Computed values

Calculations on tetragonal ordered In₀.₆Al₀.₄P(100) [I4̄m2, #119] (6.1 Å thick film) with GGA-PBEsol yield a surface formation energy of 0.85 J/m^2.